{"compound": "cesium hexabromotungstate(V) (CsWBr6)", "space_group": "R-3m", "system": "+4.5% biaxial strain in the (0001) plane", "method": "PBEsol", "volume [Å³ per atom]": 35.6}